First-principles data

Cs2AgAlCl6 in P-3m1 was studied in r²SCAN+rVV10, where its hole mass (in the ab plane) equals 9.8 m_e and its hole mass (along c) equals 5.6 m_e.
Within r2SCAN meta-GGA, La4FeSb2S10 in Pbcm is found to have a hole mass (along c) of 1.0 m_e and a hole mass (along b) of 9.3 m_e.
Within r²SCAN+rVV10, RbUS4 in C2/c is found to have a hole mass (at 2° from [101]) of 5.0 m_e and a hole mass (at 21° from [10−1]) of 17 m_e.
Within r²SCAN+U, SrWF5 in C2/c is found to have a hole mass (along b) of 40 m_e.
Cs3Sm2DySe6 in C2/m was studied in r²SCAN+rVV10, where its hole mass (along a) equals 0.56 m_e, its hole mass (along b) equals 0.57 m_e and its hole mass (normal to the ab plane) equals 3.8 m_e.
Y2O2(SO4) in C2/c was studied in r2SCAN meta-GGA, where its hole mass (along b) equals 1.5 m_e and its hole mass (along c) equals 2.1 m_e.
Within r²SCAN+U, Sr2CrSnO6 in C2/m is found to have a hole mass (at 9° from the normal to the bc plane) of 2.5 m_e, a hole mass (along b) of 2.5 m_e and a hole mass (at 9° from c) of 4.3 m_e.
Within r²SCAN+U, ZnFeSnO4 in P4122 is found to have a hole mass (in the ab plane) of 8.0 m_e and a hole mass (along c) of 4.8 m_e.
Within r2SCAN meta-GGA, Li2PO2N in Cmc21 is found to have a hole mass (along c) of 7.4 m_e, a hole mass (along b) of 13 m_e and a hole mass (along a) of 16 m_e.
Within r²SCAN+rVV10, Li2Pb2O3 in P21/c is found to have a hole mass (at 11° from the normal to the bc plane) of 1.1 m_e, a hole mass (along b) of 2.3 m_e and a hole mass (at 11° from c) of 26 m_e.
C9H15NO8 in P21 was studied in r²SCAN+rVV10, where its hole mass (along a) equals 2.0 m_e.
Within r²SCAN+rVV10, C18H10N4 in C2/c is found to have a hole mass (along c) of 2.4 m_e and a hole mass (along b) of 4.1 m_e.
Within r2SCAN meta-GGA, Rb2ZrSiO5 in Pnma is found to have a hole mass (along b) of 0.94 m_e, a hole mass (along c) of 11 m_e and a hole mass (along a) of 20 m_e.
Bi3OBr7 in P3m1 was studied in r²SCAN+rVV10, where its hole mass (in the ab plane) equals 1.2 m_e and its hole mass (along c) equals 1.1 m_e.
Within r2SCAN meta-GGA, KNd(SO4)2 in P-1 is found to have a hole mass (at 11° from a) of 5.1 m_e and a hole mass (at 14° from [01−1]) of 33 m_e.
Within r²SCAN+rVV10, KTl2PaS4 in P2/m is found to have a hole mass (at 7° from c) of 0.41 m_e, a hole mass (along b) of 0.90 m_e and a hole mass (at 7° from the normal to the bc plane) of 3.3 m_e.